Simulation summary

We ran r2SCAN+rVV10 on the polar Pca2₁ phase of HfO2 with 6.25 cat.% Sn (epitaxially strained to the (111) plane of the polar phase at +2% biaxial strain, in its own lowest-energy orientation, single Hf30Sn2O64 SQS) and found that its Q_Bader(Sn), mean is 2.58 e, its Q_Bader(Hf), mean is 2.74 e and its Q_Bader(O), mean is -1.36 e.